transition-state theory on rev-vdW-DF2//r2SCAN+rVV10 gives the reaction MoCl5 → MoCl4* + Cl* at a full inhibitor layer of acetylacetone (enol) (bound by Hacac + OH* → C5H7O2* + H2O; 3.3 per nm²) on amorphous HfO2 film surface with an areal OH density of 6.7/nm² (in-plane cell area 1.19 nm², pressure of the gas 10 Pa) (remark: not checked against measurements; an electron may have moved between the precursor and the surface; from a constrained structure, not a true saddle; one patch of a glass that a learned potential made; the adsorbed precursor is ionized, so this holds only at about one per cell; the top may be a constrained point on the way into the layer; the top of the way in, as none of the reaction's own was located; with estimated vibrations) a log10(k/s⁻¹) from the adsorbed state at 400 °C of -7.0.
transition-state theory on optB88-vdW//r2SCAN+rVV10 predicts that the reaction [C6H4FN]H* + Ru(EtCp)2 → [C6H4FN]Ru(EtCp)* + EtCpH (Ru(EtCp)2 = bis(ethylcyclopentadienyl)ruthenium) at a full inhibitor layer of FC6H4NH2 (bound by FC6H4NH2 → C6H5NF* + ½ H2; 2.5 per nm²) on bare ruthenium(0001) (in-plane cell area 1.57 nm², pressure of the gas 10 Pa) (remark: not checked against measurements; with estimated vibrations) has a log10(k/s⁻¹) from the adsorbed state at 250 °C of -8.3.
transition-state theory on optB88-vdW//r2SCAN+rVV10 predicts that the reaction Mo(cht)(CO)3 → C10H7MoO3* + H* (by C-H scission, on the surface's metal atoms; Mo(cht)(CO)3 = tricarbonyl(cycloheptatriene)molybdenum) at a full inhibitor layer of acetylacetone (enol) (bound by Hacac → C5H7O2* + ½ H2; 3.4 per nm²) on TiN (100), bare (in-plane cell area 1.78 nm², pressure of the gas 10 Pa) (remark: not checked against measurements; from a constrained structure, not a true saddle; its electronic state is in doubt; with estimated vibrations) has a log10(k/s⁻¹) from the adsorbed state at 250 °C of -36.9.
transition-state theory on rev-vdW-DF2//r2SCAN+rVV10 gives the reaction SiH3Cl → SiH3* + Cl* (with one of the surface's OH pulled off it and onto the Si in the product's settled form, so that the unit has no bond to the surface) on amorphous Al2O3 film surface with an areal OH density of 7.2/nm² (in-plane cell area 1.11 nm², pressure of the gas 10 Pa) (remark: this method missed its lab check on sticking probabilities; a lower path may exist; includes a surface proton's move; one patch of a glass that a learned potential made; the slab has a lower form; with estimated vibrations) a log10(k/s⁻¹) from the adsorbed state at 250 °C of 0.8.
transition-state theory on rev-vdW-DF2//r2SCAN+rVV10 predicts that the reaction Mo(CO)6 → MoC6O6(NH2)* (in which the surface's Si-N bond parts, with what it took from the surface in brackets) on (101)-oriented α-cristobalite SiO2 capped with 4.9 NH2 per nm² of surface (in-plane cell area 1.63 nm², pressure of the gas 10 Pa) (remark: this method missed its lab check on sticking probabilities; the slab has a lower form; the surface is metastable, as it has a lower form; with estimated vibrations) has a log10(k/s⁻¹) from the adsorbed state at 250 °C of -0.6.
transition-state theory on ωB97M-V//r2SCAN+rVV10 gives the reaction N-[C6H12BO2]* + Ru(EtCp)2 → N-Ru(EtCp)* + [C6H12BO2]EtCp (Ru(EtCp)2 = bis(ethylcyclopentadienyl)ruthenium) at a full inhibitor layer of pinacolborane (bound by HBpin + H* → BC6H12O2* + H2; 1.7 per nm²), less one molecule per cell, on amorphous Si3N4 surface with 4.3 NH2 nm⁻² and 4.3 NH nm⁻² (in-plane cell area 1.16 nm², pressure of the gas 10 Pa) (remark: not checked against measurements; from a constrained structure, not a true saddle; its edge-sharing tetrahedra may be unusually reactive; one patch of a glass that a learned potential made; the slab has a lower form; with estimated vibrations) a log10(k/s⁻¹) from the adsorbed state at 250 °C of -49.3.
transition-state theory on optB88-vdW//r2SCAN+rVV10 gives the reaction [C3H6Cl2Si]H* + RuO4 → [C3H6Cl2Si]ORuO2(OH)* at a full inhibitor layer of trichloro(propyl)silane (bound by Si(nPr)Cl3 → SiC3H7Cl2* + Cl*; 2.0 per nm²) on bare copper(111) (in-plane cell area 1.48 nm², pressure of the gas 10 Pa) (remark: not checked against measurements; an unconfirmed saddle; with estimated vibrations) a log10(k/s⁻¹) from the adsorbed state at 250 °C of 0.8.
transition-state theory on HSE06-D3(BJ)//r2SCAN+rVV10 gives the reaction Ru(C6H6)(chd·H)* + H2 → RuH(C6H6)* + chd·H2 on amorphous MoO3 with 4.1 OH per nm² (a model of molybdenum's native oxide), carrying the product of O-H* + Ru(C6H6)(chd) → O-Ru(C6H6)(chd·H)* (in-plane cell area 1.46 nm², pressure of the gas 10 Pa) (remark: not checked against measurements; a lower path may exist; one patch of a glass that a learned potential made; the precursor's own reaction is doubtful; with estimated vibrations) a log10(k/s⁻¹) from the adsorbed state at 250 °C of -3.7.
transition-state theory on optB88-vdW//r2SCAN+rVV10 gives the reaction Ta(NMe2)5 → Ta(NMe2)4* + NMe2* (Ta(NMe2)5 = pentakis(dimethylamido)tantalum) at a full inhibitor layer of butanethiol (bound by BuSH → C4H9S* + ½ H2; 6.1 per nm²) on bare tungsten(110) (in-plane cell area 1.48 nm², pressure of the gas 10 Pa) (remark: not checked against measurements; a surface atom is drawn up, over an unknown barrier; from a constrained structure, not a true saddle; its electronic state is in doubt; with estimated vibrations) a log10(k/s⁻¹) from the adsorbed state at 250 °C of -91.7.
transition-state theory on rev-vdW-DF2//r2SCAN+rVV10 gives the reaction O-H* + hexyne → O-(hexyne·H)* (hexyne = 3-hexyne) on disordered RuO2 on Ru(0001) with an OH density of 3.8 nm⁻² (ruthenium native-oxide model) (in-plane cell area 1.57 nm², pressure of the gas 10 Pa) (remark: this method missed its lab check on sticking probabilities; a structure isn't fully relaxed; its electronic state is in doubt; one patch of a glass that a learned potential made; other bonds change too; the path was followed in a higher electronic state; with estimated vibrations) a log10(k/s⁻¹) from the adsorbed state at 250 °C of 0.4.
transition-state theory on optB88-vdW//r2SCAN+rVV10 gives the reaction O-H* + Ru(cymene)(chd) → O-Ru(cymene)(chd·H)* (Ru(cymene)(chd) = (1,3-cyclohexadiene)(p-cymene)ruthenium) on monoclinic ZrO2(-111), hydroxylated (4.5 bridging OH per nm²) (in-plane cell area 1.33 nm², pressure of the gas 10 Pa) (remark: r2SCAN+rVV10 missed its lab check on sticking probabilities; a lower path may exist; the saddle may be that of another motion; with estimated vibrations) a log10(k/s⁻¹) from the adsorbed state at 250 °C of 4.3.
transition-state theory on ωB97M-V//r2SCAN+rVV10 predicts that the reaction Si-H* + Hf(NEtMe)4 → Si-Hf(NEtMe)3* + HNEtMe (Hf(NEtMe)4 = tetrakis(ethylmethylamido)hafnium) on Si(100)-2×1 fully covered by H–Si–Si–OH dimers with the same orientation along the row (in-plane cell area 1.18 nm², pressure of the gas 10 Pa) (remark: r2SCAN+rVV10 missed its lab check on sticking probabilities; crowded by its periodic images; with estimated vibrations) has a log10(k/s⁻¹) from the adsorbed state at 250 °C of 1.3.
transition-state theory on optB88-vdW//r2SCAN+rVV10 gives the reaction O-[C6H11]* + Hf(NMe2)4 → O-Hf(NMe2)3* + [C6H11]NMe2* (Hf(NMe2)4 = tetrakis(dimethylamido)hafnium) at a full inhibitor layer of 3-hexyne (bound by hexyne + H* → C6H11*; 2.8 per nm²), less one molecule per cell, on OH-covered wurtzite CoO(0001) (5.7 bridging OH/nm²) as a model for the native oxide on Co (in-plane cell area 1.40 nm², pressure of the gas 10 Pa) (remark: not checked against measurements; an unconfirmed saddle; this method nearly closes the oxide's gap; with estimated vibrations) a log10(k/s⁻¹) from the adsorbed state at 250 °C of -7.1.